compound  space group  theory  elastic modulus c44 [GPa]  elastic modulus c55 [GPa]  elastic modulus c66 [GPa]  elastic modulus c14 [GPa]  elastic modulus c15 [GPa]  elastic modulus c16 [GPa]
RhPS4  P-1  r2SCAN+rVV10  10.4  10.0  6.7  3.0  4.8  4.0